{"compound": "AlMoO4", "space_group": "C2/m", "method": "r2SCAN, quasi-harmonic to first order", "r²SCAN orientation-averaged coefficient of linear thermal expansion at 300 K [×10⁻⁶ K⁻¹]": 4.4, "mean linear CTE (300–1000 K, r2SCAN) [×10⁻⁶ K⁻¹]": 6.0, "average Grüneisen parameter at 300 K (r2SCAN)": 1.14, "r2SCAN thermal pressure coefficient at 300 K [MPa/K]": 3.29}
{"compound": "tetragonal BBeGaO4", "space_group": "I-4", "method": "r2SCAN, quasi-harmonic to first order", "r²SCAN orientation-averaged coefficient of linear thermal expansion at 300 K [×10⁻⁶ K⁻¹]": 3.8, "mean linear CTE (300–1000 K, r2SCAN) [×10⁻⁶ K⁻¹]": 6.2, "average Grüneisen parameter at 300 K (r2SCAN)": 0.69, "r2SCAN thermal pressure coefficient at 300 K [MPa/K]": 1.89}
{"compound": "zircon-type ZrSiO4", "experiment": "linear thermal expansion coefficient 4.5 10⁻⁶/K (zircon, 298 to 1273 K, mean), Grüneisen parameter 0.89 (zircon, from thermal expansion, bulk modulus and specific heat, from elastic constants)", "method": "r2SCAN, quasi-harmonic to first order", "r²SCAN orientation-averaged coefficient of linear thermal expansion at 300 K [×10⁻⁶ K⁻¹]": 2.9, "mean linear CTE (300–1000 K, r2SCAN) [×10⁻⁶ K⁻¹]": 4.0, "average Grüneisen parameter at 300 K (r2SCAN)": 0.74, "r2SCAN thermal pressure coefficient at 300 K [MPa/K]": 1.86}
{"compound": "tetragonal GeP2Se2Zn3", "space_group": "P-4m2", "method": "r2SCAN+rVV10, quasi-harmonic to first order", "r²SCAN orientation-averaged coefficient of linear thermal expansion at 300 K [×10⁻⁶ K⁻¹]": 6.5, "mean linear CTE (300–1000 K, r2SCAN) [×10⁻⁶ K⁻¹]": 7.2, "average Grüneisen parameter at 300 K (r2SCAN)": 0.82, "r2SCAN thermal pressure coefficient at 300 K [MPa/K]": 1.47, "linear thermal expansion coefficient along the a axis at 300 K (r2SCAN) [×10⁻⁶ K⁻¹]": 6.0, "coefficient of thermal expansion α_b in the b direction at 300 K calculated with r2SCAN [×10⁻⁶ K⁻¹]": 6.0}
{"compound": "NiTiTe2", "space_group": "P-3m1", "method": "r2SCAN, quasi-harmonic to first order", "r²SCAN orientation-averaged coefficient of linear thermal expansion at 300 K [×10⁻⁶ K⁻¹]": 18.6, "average Grüneisen parameter at 300 K (r2SCAN)": 1.57, "r2SCAN thermal pressure coefficient at 300 K [MPa/K]": 3.07}
{"compound": "rhombohedral CdAl2O4 (cadmium aluminate)", "space_group": "R-3", "method": "r2SCAN, quasi-harmonic to first order", "r²SCAN orientation-averaged coefficient of linear thermal expansion at 300 K [×10⁻⁶ K⁻¹]": 0.3, "mean linear CTE (300–1000 K, r2SCAN) [×10⁻⁶ K⁻¹]": 1.7, "average Grüneisen parameter at 300 K (r2SCAN)": 0.05, "r2SCAN thermal pressure coefficient at 300 K [MPa/K]": 0.12}
{"compound": "tetragonal O4PtTi", "space_group": "I41md", "method": "r2SCAN, quasi-harmonic to first order", "r²SCAN orientation-averaged coefficient of linear thermal expansion at 300 K [×10⁻⁶ K⁻¹]": 3.9, "mean linear CTE (300–1000 K, r2SCAN) [×10⁻⁶ K⁻¹]": 5.2, "average Grüneisen parameter at 300 K (r2SCAN)": 0.99, "r2SCAN thermal pressure coefficient at 300 K [MPa/K]": 2.77}
{"compound": "pyrite-type manganese diselenide", "experiment": "linear thermal expansion coefficient 20 10⁻⁶/K (pyrite, 346 to 795 K, lattice constant vs temperature)", "method": "r2SCAN, quasi-harmonic to first order", "r²SCAN orientation-averaged coefficient of linear thermal expansion at 300 K [×10⁻⁶ K⁻¹]": 12.5, "mean linear CTE (300–1000 K, r2SCAN) [×10⁻⁶ K⁻¹]": 12.9, "average Grüneisen parameter at 300 K (r2SCAN)": 1.15, "r2SCAN thermal pressure coefficient at 300 K [MPa/K]": 2.08}
{"compound": "LaCuW2O8", "space_group": "P-1", "method": "r2SCAN, quasi-harmonic to first order", "r²SCAN orientation-averaged coefficient of linear thermal expansion at 300 K [×10⁻⁶ K⁻¹]": 5.2, "mean linear CTE (300–1000 K, r2SCAN) [×10⁻⁶ K⁻¹]": 6.2, "average Grüneisen parameter at 300 K (r2SCAN)": 0.57, "r2SCAN thermal pressure coefficient at 300 K [MPa/K]": 1.32}
{"compound": "BaMgF4", "space_group": "Cmc21", "method": "r2SCAN, quasi-harmonic to first order", "r²SCAN orientation-averaged coefficient of linear thermal expansion at 300 K [×10⁻⁶ K⁻¹]": 17.4, "mean linear CTE (300–1000 K, r2SCAN) [×10⁻⁶ K⁻¹]": 19.1, "average Grüneisen parameter at 300 K (r2SCAN)": 1.20, "r2SCAN thermal pressure coefficient at 300 K [MPa/K]": 2.95}
{"compound": "orthorhombic LiN3Ti2", "space_group": "Immm", "method": "r2SCAN, quasi-harmonic to first order", "r²SCAN orientation-averaged coefficient of linear thermal expansion at 300 K [×10⁻⁶ K⁻¹]": 13.4, "mean linear CTE (300–1000 K, r2SCAN) [×10⁻⁶ K⁻¹]": 15.3, "average Grüneisen parameter at 300 K (r2SCAN)": 2.62, "r2SCAN thermal pressure coefficient at 300 K [MPa/K]": 8.40}
{"compound": "rhombohedral ThNF (thorium nitride fluoride)", "space_group": "R-3m", "method": "r2SCAN, quasi-harmonic to first order", "r²SCAN orientation-averaged coefficient of linear thermal expansion at 300 K [×10⁻⁶ K⁻¹]": 10.0, "mean linear CTE (300–1000 K, r2SCAN) [×10⁻⁶ K⁻¹]": 10.9, "average Grüneisen parameter at 300 K (r2SCAN)": 1.93, "r2SCAN thermal pressure coefficient at 300 K [MPa/K]": 4.25, "linear thermal expansion coefficient along the a axis at 300 K (r2SCAN) [×10⁻⁶ K⁻¹]": 8.0, "coefficient of thermal expansion α_b in the b direction at 300 K calculated with r2SCAN [×10⁻⁶ K⁻¹]": 8.0}
{"compound": "triclinic As4Ca4FKNa4O16", "space_group": "P1", "method": "r2SCAN, quasi-harmonic to first order", "r²SCAN orientation-averaged coefficient of linear thermal expansion at 300 K [×10⁻⁶ K⁻¹]": 17.3, "mean linear CTE (300–1000 K, r2SCAN) [×10⁻⁶ K⁻¹]": 18.8, "average Grüneisen parameter at 300 K (r2SCAN)": 1.42, "r2SCAN thermal pressure coefficient at 300 K [MPa/K]": 3.40}
{"compound": "monoclinic Al3O6Sc", "space_group": "C2/m", "method": "r2SCAN, quasi-harmonic to first order", "r²SCAN orientation-averaged coefficient of linear thermal expansion at 300 K [×10⁻⁶ K⁻¹]": 2.4, "mean linear CTE (300–1000 K, r2SCAN) [×10⁻⁶ K⁻¹]": 4.0, "average Grüneisen parameter at 300 K (r2SCAN)": 0.38, "r2SCAN thermal pressure coefficient at 300 K [MPa/K]": 0.70}
{"compound": "Er2O2(SO4)", "space_group": "C2/c", "method": "r2SCAN, quasi-harmonic to first order", "r²SCAN orientation-averaged coefficient of linear thermal expansion at 300 K [×10⁻⁶ K⁻¹]": 10.4, "mean linear CTE (300–1000 K, r2SCAN) [×10⁻⁶ K⁻¹]": 11.7, "average Grüneisen parameter at 300 K (r2SCAN)": 1.70, "r2SCAN thermal pressure coefficient at 300 K [MPa/K]": 4.29}
{"compound": "cubic Pr3Tm", "space_group": "Pm-3m", "method": "r2SCAN, quasi-harmonic to first order", "r²SCAN orientation-averaged coefficient of linear thermal expansion at 300 K [×10⁻⁶ K⁻¹]": 8.4, "mean linear CTE (300–1000 K, r2SCAN) [×10⁻⁶ K⁻¹]": 9.0, "average Grüneisen parameter at 300 K (r2SCAN)": 0.69, "r2SCAN thermal pressure coefficient at 300 K [MPa/K]": 0.84}